Calculated properties

Task: estimate the GGA-PBEsol result for Hf1 Pb2 Se6 Ti1 (space group P-1) (remark: doubtful: the cell and its end members may not have kept one structure).
Answer: PbHfSe3–PbTiSe3 mixing energy (P-1 endmembers as reference) 7.225 meV/atom